According to r2SCAN+SOC, a (0001)-oriented surface of Rh3Pt (P63/mmc, no. 194) (8.8 Å thick film) has a N(E) within ~0.2 eV of EF of 1.932 states/eV per atom.

At the PBEsol level, a (110)-oriented film of VWFe2 (roughly 8 angstroms thick) shows a vacuum work function of 4.8 eV.

At the PET-OMat-S (machine-learned potential) level, the (101) surface of BaCaSb (P4/nmm) (12.9 Å film) shows an E_surf of 0.5 J/m2.

According to PET-OMat-S (machine-learned potential), InGa2YSc2N6 (Amm2, no. 38) has an ω_max(Γ) of the simulation cell of 709.2 cm^-1.

At the PBEsol level, Te at the Se position (Te_Se) in LaPd4Se2 (P42/mnm, no. 136) (1/8 substitution) shows a N(E) within ~0.4 eV of EF of 0.485 states/eV per atom.

At the PBEsol level, a (11-20)-oriented surface of BaCu2Se2 (P-3m1, no. 164) (10.4 Å thick film) shows an E_surf of 0.3 J/m2.

According to PBEsol, the (11-20) surface of Ni3Au2CuSn6 (P-31m) (3.5 Å film) has an E_surf of 1.0 J/m2.

At the r2SCAN+SOC level, Ga substituting for Rh in SrRhPF (P4/nmm) (1 in 8) shows a N(E) within ~0.4 eV of EF of 0.337 states/eV per atom.

According to PET-MAD-S 1.6 (machine-learned potential), a neutral Te-on-Se antisite (Te_Se) in Y8BiTe4Se3 (R-3m, no. 166) (32 atoms per supercell, pure elements as reference) has a formation energy of 1.0 eV.

According to r2SCAN, the (100) surface of ZrRuAl (Cmcm) (6.1 Å film) has a N(E) within ~0.2 eV of EF of 0.683 states/eV per atom.

According to HSE06, Ta at the Hf position (Ta_Hf) in HfMn4In (F-43m, no. 216) (1/4 substitution) has a N(E) within ~0.4 eV of EF of 0.388 states/eV per atom, an electron spin polarization in an energy window around EF of -38.30 %, a total magnetic moment per cell of 58.26 Bohr magnetons and a largest local magnetic moment (spin contribution) of 4.134 Bohr magnetons.

According to RS-DDH, Rb at the Sr position (Rb_Sr) in tetragonal strontium hafnium oxide (1/8 substitution) (remark: doubtful) has a total magnetic moment per cell of 1 Bohr magnetons.

According to LDA, Si2GeO6 (Cm) (remark: doubtful: it includes the strain energy of another functional's geometry) has a ΔH_mix relative to GeO2 (C2/m) and SiO2 (C2/m) of 22.73 meV per atom.

At the r2SCAN+D4+SOC level, a (100)-oriented surface of Fr5HF4 (I4/m, no. 87) (9.7 Å thick film) shows a calculated bandgap of 2.6 eV.

At the r2SCAN level, a neutral Mo vacancy in MoSi3C4 (Pmm2) (32-atom cell) shows a N(E) within ~0.4 eV of EF of 0.260 states/eV per atom.

According to HSE12s, TaPt (P4/nmm, no. 129) has a N(E) within ~0.4 eV of EF of 0.363 states/eV per atom.

At the r2SCAN+SOC level, a neutral In-site vacancy (V_In) in Ti5In (P-62m, no. 189) (In-rich environment, 36 atoms per supercell) (remark: doubtful: it includes the strain energy of another functional's geometry) shows a formation energy of 3.5 eV.

At the MS-PBEl level, a (11-20)-oriented surface of BaMgZn2Ga2 (P-3m1, no. 164) (8.8 Å thick film) (remark: doubtful: it includes the strain energy of another functional's geometry) shows an E_surf of 0.7 J/m2.

According to r2SCAN+rVV10, Ni substituting for Al (8-fold site) in Pd5Al3 (Pbam) (1 in 12) has a N(E) within ~0.4 eV of EF of 0.277 states/eV per atom.

According to PET-MAD-S 1.6 (machine-learned potential), the (110) surface of BaGeAs2 (I-42d) (10.5 Å film) has an E_surf of 0.5 J/m2.

According to r2SCAN, a neutral Zr-site vacancy (V_Zr) (site 2 of 2) in MgZr3Pd12 (P4/mmm, no. 123) (32 atoms/cell) has an avg. 1NN radial relaxation around the defect (+ outward, − inward) of -0.038 Å and a max. displacement of host atoms of 0.167 Å.

At the TASK level, Cl at the O position (Cl_O) in RbAgO2 (Cmcm, no. 63) (1/16 substitution) shows a total magnetic moment per cell of 1 Bohr magnetons and a largest local magnetic moment (spin contribution) of 0.351 Bohr magnetons.

At the r2SCAN level, a (010)-oriented surface of Nb2Co3Ag (Ama2, no. 40) (4.1 Å thick film) shows a vacuum work function of 4.1 eV.

At the PBEsol level, a neutral Mg-on-Sc antisite (Mg_Sc) in MgSc2InN (P4/mmm, no. 123) (30 atoms per supercell, pure elements as reference) shows a formation energy of 1.5 eV.